DFT results

When In2SrP2 in P6_3/mmc (-1.5% [0001] uniaxial strain) is calculated with DFT-PBE, the average electron effective mass is 0.06 m_0.
When ZnSiN2 in P3m1 is calculated with DFT-PBEsol, the average electron effective mass is 0.23 m_0.
We ran DFT-PBEsol on TiSiO4 in P-3m1 (at 8 GPa) and found that its average electron effective mass is 1.21 m_0.
We ran DFT-PBE on MoMgCd2O6 in I4/m (remark: doubtful) and found that its average electron effective mass is 0.34 m_0.